{"formula": "HgWI6", "sg": "P-1", "xc": "HSE06+D3", "remark": "the magnetic order is undecided", "net moment [μB per atom]": 0.00}